Simulation summary

Compound	Case	Functional	Remark	Result
amorphous SiO2 with 4.1 OH/nm²	reaction O-H* + MoCl5 → O-MoCl4* + HCl at a full inhibitor layer of HCOOH (bound by HCOOH + OH* → CHO2* + H2O; 4.1 per nm²), less one molecule per cell,, supercell area 1.45 nm², p_gas = 10 Pa	transition-state theory on rev-vdW-DF2//r²SCAN+rVV10	not checked against measurements; one patch of a glass that a learned potential made; the slab has a lower form; with estimated vibrations	log k (base 10, k in s⁻¹) for the surface reaction from the adsorbed state at 400 °C 0.4
Ru(0001) + (2×2)-O_hcp at θ = 1/4	reaction aniline → NHPh* + H* (by N-H scission, with the H going to the surface's O), supercell area 1.01 nm², p_gas = 10 Pa	transition-state theory on rev-vdW-DF2//r²SCAN+rVV10	this method missed its lab check on sticking probabilities; the saddle may be that of another motion; with estimated vibrations	log k (base 10, k in s⁻¹) for the surface reaction from the adsorbed state at 250 °C 4.8
amorphous Al2O3 with 7.2 OH/nm²	reaction O-[C2H5]* + MoO2Cl2 → O-MoO2Cl* + [C2H5]Cl at a full inhibitor layer of iodoethane (bound by EtI + H* → C2H5* + HI; 4.5 per nm²), supercell area 1.11 nm², p_gas = 10 Pa	transition-state theory on rev-vdW-DF2//r²SCAN+rVV10	not checked against measurements; from a constrained structure, not a true saddle; one patch of a glass that a learned potential made; the slab has a lower form; with estimated vibrations	log k (base 10, k in s⁻¹) for the surface reaction from the adsorbed state at 400 °C 2.0
bare W(110)	reaction WCl5 → WCl4* + Cl* at a full inhibitor layer of bis(dimethylamino)dimethylsilane (bound by SiMe2(NMe2)2 → SiC4H12N* + C2H6N*; 1.3 per nm²), less one molecule per cell,, 1.48 nm² cell, gas at 10 Pa	transition-state theory on optB88-vdW//r²SCAN+rVV10	not checked against measurements; from a constrained structure, not a true saddle; with estimated vibrations	log k (base 10, k in s⁻¹) for the surface reaction from the adsorbed state at 400 °C 13.0; log10 of the reaction probability per surface collision at 400 °C 0.0
Cu(111) (clean surface)	reaction Hf(NMe2)4 → Hf(NMe2)3* + NMe2* (Hf(NMe2)4 = tetrakis(dimethylamido)hafnium) at a full inhibitor layer of hexanethiol (bound by HexSH → C6H13S* + ½ H2; 6.1 per nm²), less one molecule per cell,, supercell area 1.48 nm², p_gas = 10 Pa	transition-state theory on rev-vdW-DF2//r²SCAN+rVV10	not checked against measurements; a surface atom is drawn up, over an unknown barrier; from a constrained structure, not a true saddle; its electronic state is in doubt; with estimated vibrations	log k (base 10, k in s⁻¹) for the surface reaction from the adsorbed state at 250 °C -30.9
amorphous HfO2 with 6.7 OH per nm²	reaction O-H* + Hf(MeCp)2Me2 → O-Hf(MeCp)Me2* + MeCpH (Hf(MeCp)2Me2 = dimethylbis(methylcyclopentadienyl)hafnium) at a full inhibitor layer of bis(dimethylamino)dimethylsilane (bound by SiMe2(NMe2)2 + H* → SiC4H12N* + C2H7N; 1.7 per nm²), 1.19 nm² cell, gas at 10 Pa	transition-state theory on optB88-vdW//r²SCAN+rVV10	not checked against measurements; a higher saddle may lie on the way; a surface atom is drawn up, over an unknown barrier; an unconfirmed saddle; crowded by its periodic images; one patch of a glass that a learned potential made; with estimated vibrations	log k (base 10, k in s⁻¹) for the surface reaction from the adsorbed state at 250 °C -16.7
bare TiN(100)	reaction Ru(EtCp)(dmpd) → Ru(dmpd)* + EtCp* (Ru(EtCp)(dmpd) = (2,4-dimethylpentadienyl)(ethylcyclopentadienyl)ruthenium), 1.16 nm² cell, gas at 10 Pa	transition-state theory on rev-vdW-DF2//r²SCAN+rVV10	this method missed its lab check on sticking probabilities; a higher saddle may lie on the way; a lower path may exist; crowded by its periodic images; with estimated vibrations	log k (base 10, k in s⁻¹) for the surface reaction from the adsorbed state at 250 °C -1.2
Cu2O(100) with 5.6 bridging OH per nm² (a model of copper's native oxide)	reaction O-[C4H12NSi]* + HfCl4 → O-HfCl3* + [C4H12NSi]Cl at a full inhibitor layer of bis(dimethylamino)dimethylsilane (bound by SiMe2(NMe2)2 + H* → SiC4H12N* + C2H7N; 1.4 per nm²), 1.43 nm² cell, gas at 10 Pa	transition-state theory on HSE06-D3(BJ)//r²SCAN+rVV10	not checked against measurements; with estimated vibrations	log k (base 10, k in s⁻¹) for the surface reaction from the adsorbed state at 250 °C -9.2
a-WO3 surface (4.1 OH nm⁻²) representing the native oxide of tungsten	reaction O-H* + MoO2Br2 → O-MoOBr2(OH)*, supercell area 1.46 nm², p_gas = 10 Pa	transition-state theory on ωB97M-V//r²SCAN+rVV10	r2SCAN+rVV10 missed its lab check on sticking probabilities; a lower path may exist; one patch of a glass that a learned potential made; with estimated vibrations	log k (base 10, k in s⁻¹) for the surface reaction from the adsorbed state at 250 °C 6.1
amorphous TiO2 with 4.1 OH/nm²	reaction O-H* + MoCl5 → O-MoCl4* + HCl at a full inhibitor layer of butanethiol (bound by BuSH + OH* → C4H9S* + H2O; 2.7 per nm²), supercell area 1.46 nm², p_gas = 10 Pa	transition-state theory on HSE06-D3(BJ)//r²SCAN+rVV10	not checked against measurements; a lower path may exist; an unconfirmed saddle; one patch of a glass that a learned potential made; with estimated vibrations	log k (base 10, k in s⁻¹) for the surface reaction from the adsorbed state at 400 °C -1.0
amorphous Si3N4, surface groups: 4.3 NH2/nm² + 4.3 NH/nm²	reaction RuO4 → RuO4* (in which the surface's Si-N bond parts) at a full inhibitor layer of octylphosphonic acid (bound by OctPO3H2 + NH2* → PC8H18O3* + NH3; 4.3 per nm²), supercell area 1.16 nm², p_gas = 10 Pa	transition-state theory on HSE06-D3(BJ)//r²SCAN+rVV10	not checked against measurements; from a constrained structure, not a true saddle; its edge-sharing tetrahedra may be unusually reactive; one patch of a glass that a learned potential made; the slab has a lower form; with estimated vibrations	log k (base 10, k in s⁻¹) for the surface reaction from the adsorbed state at 250 °C -37.2
Mo(110) (clean surface)	reaction MoO2Cl2 → MoO2Cl2* (between the inhibitors) at a full inhibitor layer of butylamine (bound by BuNH2 → C4H10N* + ½ H2; 5.9 per nm²), supercell area 1.54 nm², p_gas = 10 Pa	transition-state theory on rev-vdW-DF2//r²SCAN+rVV10	not checked against measurements; from a constrained structure, not a true saddle; the adsorbed precursor is ionized, so this holds only at about one per cell; the inhibitors move aside, over an unknown barrier; the top may be a constrained point on the way into the layer; with estimated vibrations	log k (base 10, k in s⁻¹) for the surface reaction from the adsorbed state at 400 °C -5.8
Si0.5Ge0.5(100)-(2×1), with one H on each dimer atom	reaction Ge-H* + aniline → Ge-NHPh* + H2, 1.22 nm² cell, gas at 10 Pa	transition-state theory on optB88-vdW//r²SCAN+rVV10	r2SCAN+rVV10 missed its lab check on sticking probabilities; from a constrained structure, not a true saddle; one random arrangement of the alloy; with estimated vibrations	log k (base 10, k in s⁻¹) for the surface reaction from the adsorbed state at 250 °C -6.7